Calculated properties

harmonic transition-state theory on RPBE//rev-vdW-DF2 gives bond cleavage in CH3CH2I* to yield C2H5* and I* on Mo(110) with an acetylacetonate adlayer of 2.3 ligands nm⁻² (1.75 nm² cell, acac: acetylacetonate) (remark: the layer has a lower arrangement that the search missed; any barrier to entering the layer is left out) a log10 of the reaction probability per collision from the gas (300 °C, if the layer doesn't block it) of -15.1.

harmonic transition-state theory on RPBE//rev-vdW-DF2 predicts that the reaction N2H4* → 2 NH2* on Ru(10-15) precovered with 0.6 cymene per nm² (1.69 nm² cell, cymene: p-cymene) (remark: the search may have missed a lower arrangement of the layer; any barrier to entering the layer is left out) has a log10 of the reaction probability per collision from the gas (300 °C, if the layer doesn't block it) of 0.0.

harmonic transition-state theory on r²SCAN+rVV10//rev-vdW-DF2 predicts that the reaction N2H4* → NH2NH* + H* on Rh(211) precovered with 1.7 (MeCp) per nm² (1.78 nm² cell) (remark: the same calculation in rev-vdW-DF2 missed its lab check on clean surfaces' barriers; the layer has a lower arrangement that the search missed; any barrier to entering the layer is left out; the slab's lower magnetic state isn't used) has a log10 of the reaction probability per collision from the gas (300 °C, if the layer doesn't block it) of 0.0.

harmonic transition-state theory on optB88-vdW//rev-vdW-DF2 predicts that the reaction Ir(cod)(Cp)* → Ir(cyclo[CCH2CH2CHCHCH2CH2CH])(Cp)* + H* on Ir(111) precovered with 1.2 (Cp) per nm² (1.61 nm² cell, cod: 1,5-cyclooctadiene) (remark: the same calculation in rev-vdW-DF2 missed its lab check on clean surfaces' barriers; any barrier to entering the layer is left out; may be too fast, as any rise to the separated fragments isn't counted) has a log10 of the reaction probability per collision from the gas (300 °C, if the layer doesn't block it) of -0.2.